First-principles data

According to rev-vdW-DF2, atomic Co adsorbed on Co(0001) has a shortest adsorbate-surface Co-Co bond length of 2.24 Å.